Simulation summary

1. Ba2SiTe2S2 (space group P21/m), at 300 K: r²SCAN+rVV10 third-order force as a percentage of the second-order force for classical thermal displacements 19, percent of heat-carrying phonon scattering due to four-phonon processes 9, percentage contribution of tunneling to thermal conductivity 6
2. CdSiAsP (space group I212121), electrons: HSE06 + SOC Seebeck coefficient α for a doping density of 1e+18/cm³ at 600 K -495 μV K⁻¹, Seebeck coefficient α for a doping density of 1e+19/cm³ at 600 K -306 μV K⁻¹, Seebeck coefficient α for a doping density of 1e+20/cm³ at 600 K -155 μV K⁻¹, Seebeck coefficient α for a doping density of 1e+21/cm³ at 600 K -72 μV K⁻¹